Simulation summary

TiTaN2 (space group I4_1/amd, tetragonal), Au substituting for Ti (Au_Ti), ordered phase of the alloy
functional: RPBE on r²SCAN geometries
remark: not checked against measurements
Au impurity formation energy, referenced to bulk Au and bulk Ti: 6.94 eV

Si0.5Ge0.5(100)-(2×1), with one H on each dimer atom, C atom (in CH3O; bonded to 3 H and O) of reacted HCHO (turned into CH3O (with H from the slab, on Si)), coverage 0.82 per nm²
functional: PBEsol ΔSCF on r²SCAN+rVV10 geometries
remark: one random arrangement of the alloy; other products may be lower
binding energy E_b of the carbon 1s level with respect to the vacuum level of the surface without adsorbates (calibrated to one measured line): 290.78 eV